{"compound": "β-Si3N4(0001) with 6.0 NH2 and 6.0 NH per nm²", "system": "band of the torsion of NH2 bonded to N (mixed with the skeletal bend at Mo bonded to four F and two N; one mode per cell) at the reacting site after the step N-MoF5* + N2H4 → N-MoF4(NHNH2)* + HF (earlier: MoF6 binds at N-H and loses F as HF; one surface proton had also moved), 1.5 nm² cell", "method": "PBEsol", "remark": "not checked against measurements; the product may have lower forms; less sure, as it couples to atoms that were held; rough, from few k-points", "I_IR per cell (in-plane, x + y) [km/mol]": 16}